monoclinic Pd2Ca2TeSeO12 (C2) | r2SCAN+D3(BJ)-ATM | energy relative to the composition-weighted average of CaPdSeO6 and CaPdTeO6 in their P312 forms: 2.210 meV per atom